Task: estimate the HSE06 result for tetragonal Ag1 Br6 Cs2 Y1 (No. 87).
Answer: V/N 36.4 Å³ per atom

Task: estimate the r2SCAN, with independent particles result for hexagonal B1 Fe6 Si2 (No. 189) (gap: HSE06).
Answer: film thickness required to reach an optical density of 3 at 193 nm 51 nm, film RI at 193 nm 2.11 and film extinction coefficient at 193 nm 2.07

Task: estimate the HSE06 result for scheelite-type SrMoO4.
Answer: largest principal value of the lattice thermal conductivity tensor at 300 K (HSE06, phonon BTE) 3.19 W/(m K)

Task: estimate the r2SCAN+D4 result for orthorhombic Te3 Y2 (No. 70).
Answer: crystal density 5.34 g cm⁻³ and signed distance to the hull of all other phases (positive above) -95 meV/atom

Task: estimate the the bands' velocities (r2SCAN, with PBEsol's spin-orbit correction) result for cubic Mg1 Pt7 (No. 225).
Answer: r²SCAN intraband plasma frequency with spin-orbit coupling correction, if any 5.68 eV

Q: What does r²SCAN give for monoclinic ordered PbZr0.75Ti0.25O3(0 1 0) surface (No. 6)?
A: The surface formation energy is 1.24 J/m2.

Q: What does phonons alone in r2SCAN, at 300 K give for tetragonal Ge1 S4 Y5 (No. 87)?
A: The electron MFP at 300 K from r²SCAN is 7.3 nm.

Task: estimate the r²SCAN result for tetragonal As1 Sc1 Ti1 (No. 129).
Answer: bulk elastic modulus 114 GPa

Task: estimate the Boltzmann equation in r2SCAN+U result for triclinic Ni6 O7 (No. 2) (remark: without scattering by spins).
Answer: ratio of κph along the most conductive direction to that along the least conductive (300 K, Boltzmann equation, r²SCAN+U) 1.26, minimum over directions of the lattice thermal conductivity κl at 300 K from Boltzmann transport using r2SCAN with a Hubbard U correction 8.30 W/(m K) and r2SCAN+U BTE lattice thermal conductivity κ_lat at 300 K, averaged over x, y and z 9.70 W/(m K)

Task: estimate the DD-r2SCANH with spin-orbit coupling result for monoclinic O4 Pb1 Zr1 (No. 13).
Answer: computed band gap 3.87 eV

Q: What does HSE06 give for CdZn4Te5 (I-4)?
A: The computed band gap is 2.14 eV.

Task: estimate the r²SCAN result for Mn4FeGe (Cmmm).
Answer: E_f -0.08 eV/atom

Task: estimate the G0W0@r2SCAN, with r2SCAN's spin-orbit correction result for In2Te2S (Cc) (wavelength: 405, thickness: 500, diameter: 20, bias: 1.2, gap: G0W0, bands: semilocal).
Answer: computed photodiode band gap 2.05 eV

Q: What does r²SCAN give for orthorhombic Al2 B2 Co1 Mn2(1 0 1) surface (No. 65)?
A: The surface formation energy is 2.14 J/m2.

Task: estimate the r²SCAN result for MnP-type PdGe(1 0 1) surface (No. 62).
Answer: surface formation energy 1.20 J/m2

Task: estimate the HSE06 result for rhombohedral B2 Cr1 O6 Sc1 (No. 148).
Answer: computed minimum vertical gap between the valence and conduction bands 4.79 eV

Q: What does r²SCAN give for orthorhombic Al1 Pu2 Si2(0 1 1) surface (No. 71)?
A: The surface formation energy is 1.18 J/m2.

Q: What does r²SCAN give for YIrGe (Pnma)?
A: The crystal density is 10.49 g cm⁻³, the signed distance to the hull of all other phases (positive above) is -34 meV/atom, the crystal binding energy relative to isolated atoms is 6.06 eV/atom and the total density of states (TDOS) at EF is 0.32 per eV per atom.

Task: estimate the r2SCAN+rVV10 result for monoclinic ordered Bi2Te2.5S0.5 (No. 8).
Answer: low-frequency dielectric constant 84.2

Q: What does HSE06 give for rhombohedral Cl3 Li1 Mn1 (No. 148) (remark: with a line 90% as strong at 243 cm⁻¹)?
A: The HSE06 Raman shift of the most intense line is 148 cm⁻¹.

Task: estimate the r²SCAN result for Mn3Si (I-4).
Answer: bulk elastic modulus 82 GPa

Task: estimate the r2SCAN, from the optical spectrum result for tetragonal Ge4 Hf1 Sc1 Zr4 (No. 83).
Answer: plasma frequency ωp of the free electrons 2.60 eV

Task: estimate the r²SCAN result for rhombohedral Bi2 Mg1 O6 Sn1 (No. 146).
Answer: crystal density 8.17 g cm⁻³, signed distance to the hull of all other phases (positive above) 31 meV/atom and crystal binding energy relative to isolated atoms 4.44 eV/atom

Q: What does strained cells' levels (r2SCAN, without spin-orbit coupling) give for Mg2CdSe3 (Cc)?
A: The electron DP constant is 3.1 eV.